Simulation summary

crystal & space group & case & theory & result \\
\hline
V2C & I4/mcm & - & PBEsol & density of states within about 0.2 eV of the Fermi energy 0.462 states/eV per atom \\
Na2Hg2CaBi2 & R-3m & - & SCAN+rVV10 & density of states within about 0.2 eV of the Fermi energy 0.321 states/eV per atom \\
Y2AuMg & Fm-3m & - & mBEEF & density of states within about 0.2 eV of the Fermi energy 0.711 states/eV per atom; average Fermi velocity 4.034 10⁵ m/s \\
diiron silicide (Fe2Si) & P-3m1 & uniaxial strain ε = -0.8% along [0001] & LDA & density of states within about 0.2 eV of the Fermi energy 0.635 states/eV per atom; spin polarisation near the Fermi level 38.29 %; largest on-site spin moment 2.408 Bohr magnetons; magnetocrystalline anisotropy per atom (positive favours an easy axis over an easy plane) -0.051 meV atom⁻¹; E_MCA/V (easy axis positive) -0.807 MJ/m³; orbital moment of the most magnetic element 0.015 Bohr magnetons \\